DFT results

We ran MACE-MPA-0 (machine-learned potential) on Mg3Zn3Se2Te4 (P3m1) and found that its elastic constant C44 is 14.64 GPa, its isotropic Poisson ratio (VRH) is 0.324, its longitudinal sound velocity v_l (polycrystalline) is 3.903 km s⁻¹, its S-wave velocity of the polycrystalline material is 1.991 km s⁻¹ and its Debye temperature Θ_D from the average sound velocity is 214.3 K.
We ran HSE06 on CoPd7 (Fm-3m, No. 225) (fixed CoFe7 cell) and found that its elastic constant C44 is 154.3 GPa, its maximum local spin moment is 2.473 μ_B, its isotropic Poisson ratio (VRH) is 0.364, its longitudinal sound velocity v_l (polycrystalline) is 6.238 km s⁻¹, its S-wave velocity of the polycrystalline material is 2.883 km s⁻¹ and its Debye temperature Θ_D from the average sound velocity is 415.2 K.
When Co3AgAl3 (I4mm, No. 107) is calculated with PET-OMat-S (machine-learned potential), the elastic constant C44 is 4.37 GPa and the isotropic Poisson ratio (VRH) is 0.406.
We ran LDA+U on RbUF6 (R-3, No. 148) (remark: doubtful) and found that its elastic constant C44 is 5.21 GPa, its isotropic Poisson ratio (VRH) is 0.294, its longitudinal sound velocity v_l (polycrystalline) is 2.607 km s⁻¹, its S-wave velocity of the polycrystalline material is 1.408 km s⁻¹ and its Debye temperature Θ_D from the average sound velocity is 187.9 K.
When Ti5Zn2Al (I4/mmm, No. 139) is calculated with PET-MAD-S 1.6 (machine-learned potential), the elastic constant C44 is 82.52 GPa, the isotropic Poisson ratio (VRH) is 0.282, the longitudinal sound velocity v_l (polycrystalline) is 5.887 km s⁻¹, the S-wave velocity of the polycrystalline material is 3.242 km s⁻¹ and the Debye temperature Θ_D from the average sound velocity is 427.5 K.
When InAl4P4As (I-4, No. 82) (fixed GaAl4P4As cell) is calculated with MACE-MPA-0 (machine-learned potential), the elastic constant C44 is 57.15 GPa, the isotropic Poisson ratio (VRH) is 0.337, the longitudinal sound velocity v_l (polycrystalline) is 6.948 km s⁻¹, the S-wave velocity of the polycrystalline material is 3.444 km s⁻¹ and the Debye temperature Θ_D from the average sound velocity is 415.8 K.
We ran MACE-MPA-0 (machine-learned potential) on Ba4PBiO (I4mm) and found that its elastic constant C44 is 12.35 GPa, its isotropic Poisson ratio (VRH) is 0.295, its longitudinal sound velocity v_l (polycrystalline) is 3.200 km s⁻¹, its S-wave velocity of the polycrystalline material is 1.726 km s⁻¹ and its Debye temperature Θ_D from the average sound velocity is 174.4 K.
We ran PBEsol on Sc2GeSe4 (Fd-3m) and found that its elastic constant C44 is 9.92 GPa, its isotropic Poisson ratio (VRH) is 0.414, its longitudinal sound velocity v_l (polycrystalline) is 3.879 km s⁻¹, its S-wave velocity of the polycrystalline material is 1.486 km s⁻¹ and its Debye temperature Θ_D from the average sound velocity is 171.5 K.
We ran PET-OMAD-S (machine-learned potential) on In4B3As7 (R3m) and found that its elastic constant C44 is 25.46 GPa, its isotropic Poisson ratio (VRH) is 0.321, its estimated Vickers hardness (empirical correlation) is 4.124 GPa, its longitudinal sound velocity v_l (polycrystalline) is 4.309 km s⁻¹, its S-wave velocity of the polycrystalline material is 2.212 km s⁻¹ and its Debye temperature Θ_D from the average sound velocity is 264.9 K.
When TiWMo2Co12 (P-6m2, No. 187) is calculated with PET-OMat-S (machine-learned potential), the elastic constant C44 is 105.9 GPa, the isotropic Poisson ratio (VRH) is 0.270, the longitudinal sound velocity v_l (polycrystalline) is 6.116 km s⁻¹, the S-wave velocity of the polycrystalline material is 3.435 km s⁻¹ and the Debye temperature Θ_D from the average sound velocity is 504.7 K.
When BaLiSeF (P4/nmm, No. 129) is calculated with PET-MAD-S 1.6 (machine-learned potential), the elastic constant C44 is 31.19 GPa, the isotropic Poisson ratio (VRH) is 0.246, the longitudinal sound velocity v_l (polycrystalline) is 4.058 km s⁻¹, the S-wave velocity of the polycrystalline material is 2.356 km s⁻¹ and the Debye temperature Θ_D from the average sound velocity is 279.3 K.
When PtS2 (P63mc) (on the lattice of PbS2) is calculated with r²SCAN+rVV10, the elastic constant C44 is 8.19 GPa.
When NbNi4 (I4/m, No. 87) is calculated with SevenNet-0 (machine-learned potential), the elastic constant C44 is 84.32 GPa, the isotropic Poisson ratio (VRH) is 0.377, the longitudinal sound velocity v_l (polycrystalline) is 5.650 km s⁻¹, the S-wave velocity of the polycrystalline material is 2.509 km s⁻¹ and the Debye temperature Θ_D from the average sound velocity is 368.0 K.
We ran MACE-MPA-0 (machine-learned potential) on Sc4RhLi2Ga (R-3m, No. 166) and found that its elastic constant C44 is 41.12 GPa, its isotropic Poisson ratio (VRH) is 0.227, its longitudinal sound velocity v_l (polycrystalline) is 5.348 km s⁻¹, its S-wave velocity of the polycrystalline material is 3.177 km s⁻¹ and its Debye temperature Θ_D from the average sound velocity is 396.3 K.
When LiCrTe2 (P-3m1) is calculated with PET-OMat-S (machine-learned potential), the elastic constant C44 is 40.25 GPa, the isotropic Poisson ratio (VRH) is 0.180, the longitudinal sound velocity v_l (polycrystalline) is 3.981 km s⁻¹, the S-wave velocity of the polycrystalline material is 2.486 km s⁻¹ and the Debye temperature Θ_D from the average sound velocity is 285.5 K.
When Mg4CoPd2Ag (R-3m, No. 166) is calculated with PET-OMat-S (machine-learned potential) (remark: not the ground state), the elastic constant C44 is 19.55 GPa, the isotropic Poisson ratio (VRH) is 0.383, the longitudinal sound velocity v_l (polycrystalline) is 4.157 km s⁻¹, the S-wave velocity of the polycrystalline material is 1.812 km s⁻¹ and the Debye temperature Θ_D from the average sound velocity is 240.7 K.